crystal & symmetry & case & functional & remark & result \\
\hline
Hf-Cr-Ru-Al compound HfCrRuAl & F-43m & +2.4% biaxial strain parallel to (111), zero out-of-plane strain & WC & - & largest spin moment on one atom 2.844 μB \\
Mg4MnCd3S4Te4 & Cm & +1.5% strain applied along the [010] axis & TPSSh & - & largest spin moment on one atom 4.438 μB \\
FeZn6 & Fm-3m & +1% biaxial strain in the (111) plane & EV93 & doubtful & largest spin moment on one atom 1.616 μB \\
Ag2FeCuP2O8 & P-4 & +3% uniaxial strain along [001] & PBEsol & - & largest spin moment on one atom 3.542 μB; energy relative to the unstrained cell 0.270 meV/atom; uniaxial stress, positive in tension 0.209 GPa \\